Computed values

We ran MS1 on niobium-site tantalum (4-fold site) in SrNb5O8 (P4/m) (substitution level 1/10) and found that its mean density of states in a window of roughly ±0.4 eV centred on EF is 0.166 states/eV per atom.
When HfMoCr4 (F-43m) is calculated with BEEF-vdW, the mean density of states in a window of roughly ±0.4 eV centred on EF is 1.137 states/eV per atom.
When Ga substituting for Si (site 1 of 3) in TiCo6Si6 (P-31m) (1 in 18) is calculated with HSE, the mean density of states in a window of roughly ±0.4 eV centred on EF is 0.233 states/eV per atom and the largest on-site spin moment is 0.708 μB.
When Hf3Zr3CoSb2 (P-62m) is calculated with GGA-PBEsol, the mean density of states in a window of roughly ±0.4 eV centred on EF is 0.814 states/eV per atom.
We ran HSE on Li substituting for Mn in MnAl6 (Cmcm) (1 in 4) and found that its mean density of states in a window of roughly ±0.4 eV centred on EF is 0.268 states/eV per atom.
We ran r²SCAN on aluminum-site palladium in Zr3AlC2 MAX phase (P6_3/mmc) (substitution level 1/6) and found that its mean density of states in a window of roughly ±0.4 eV centred on EF is 0.312 states/eV per atom.
We ran r²SCAN on silicon-site sodium in hexagonal Ti5Si3 (substitution level 1/12) and found that its mean density of states in a window of roughly ±0.4 eV centred on EF is 0.748 states/eV per atom.
We ran TM on martensitic NbCo2Sn and found that its mean density of states in a window of roughly ±0.4 eV centred on EF is 0.630 states/eV per atom, its electron spin polarization in an energy window around EF is -17.22 % and its largest on-site spin moment is 0.795 μB.
We ran GGA-PBEsol on a neutral tellurium monovacancy (site 3 of 5) in Cu4GaTe5 (Cm) (30-atom simulation cell) and found that its mean density of states in a window of roughly ±0.4 eV centred on EF is 0.553 states/eV per atom.
When gallium-site indium in Ti6Ga2P (P-62m) (substitution level 1/6) is calculated with vdW-DF3-opt2, the mean density of states in a window of roughly ±0.4 eV centred on EF is 1.002 states/eV per atom.
When Ni substituting for Pt (6-fold site) in PuPt5 (F-43m) (1 in 20) is calculated with DFT-LDA (remark: not the ground state), the mean density of states in a window of roughly ±0.4 eV centred on EF is 1.808 states/eV per atom, the electron spin polarization in an energy window around EF is 62.19 %, the net μ_spin per cell is 15.43 μB and the largest on-site spin moment is 4.388 μB.
When a neutral Mg vacancy in MgScTiS4 (Imma) (28-atom cell) is calculated with r²SCAN, the mean density of states in a window of roughly ±0.4 eV centred on EF is 0.133 states/eV per atom, the electron spin polarization in an energy window around EF is 77.98 %, the net μ_spin per cell is 2 μB and the largest on-site spin moment is 0.442 μB.